Computed values

DFT-PBEsol gives ordered Sc₀.₇₅Al₀.₂₅N (space group #166) (+0.75% equibiaxial strain in (101̄0)) a computed minimum vertical band gap of 1.392 eV.
revPBE+SOC gives an ultrathin sheet of Sb₂Se₂Te (biaxial strain ε∥ = +1.5%) a direction-averaged hole mass mh (harmonic mean) of 0.528 mₑ.
DFT-r2SCAN gives CrMnTe2 (space group Imm2) a magnetization M of 2.07 μ_B/atom.
DFT (LDA) gives ordered Sn₀.₂₅Si₀.₇₅ (space group #31) a computed VBM–CBM gap of 0.22 eV.
RPBE gives V2WMoS8 (space group P-6m2) (-1.5% biaxial strain in the (0001) plane) a magnetization M of 0.12 μ_B/atom.
DFT-PBEsol predicts that Ga2ScAlN4 (space group R3m) has a formation energy per atom of -0.92 eV per atom.
PET-MAD-S 1.6 (machine-learned potential) predicts that VTaS₅ (space group #12) has a wavenumber of the lowest-lying optical phonon at the Brillouin zone centre (negative if imaginary) of -54.98 1/cm.
DFT-PBEsol gives Sn₂InPd (space group #164) (-1.2% equibiaxial strain in (101̄0)) a mean atomic volume of 23.3 Å³/atom.
DFT-r2SCAN predicts that Ru9Rh (space group P-6m2) (-1% biaxial strain in the (0001) plane) has a relative change in the (0001) interplanar spacing of 0.571 %.
DFT-r2SCAN gives Mn₃Rb₂GeF₁₂ (space group #166) a largest atomic spin magnetic moment of 4.610 Bohr magnetons.
PBE+D3(BJ) predicts that Mo4S3Se4Te (space group Cm) (-0.8% uniaxial strain along [010]) has a direction-averaged hole mass mh (harmonic mean) of 1.031 mₑ, a strain energy per atom of 0.778 meV/atom and a uniaxial stress (+ tensile, − compressive) of -1.511 GPa.
DFT-PBE predicts that LaY2LuO6 (space group Cm) has a shortest O–neighbor distance in the first coordination shell of 2.187 angstrom and a maximum distance from O to its first-shell neighbors of 2.554 angstrom.